Computed values

GGA-PBEsol predicts that GaNi5P in P4/mmm has a bulk elastic modulus of 212 GPa. PET-OMAD-S (machine-learned potential) predicts that Al3As4Bi3In4 in R3m has a bulk elastic modulus of 47 GPa. HSE predicts that Mg2S4Sn in I-42m has a bulk elastic modulus of 31 GPa. PET-OMat-S (machine-learned potential) gives In2NTi6 in P-3m1 (remark: doubtful: the cell is unstable against strain in DFT) a bulk elastic modulus of 115 GPa.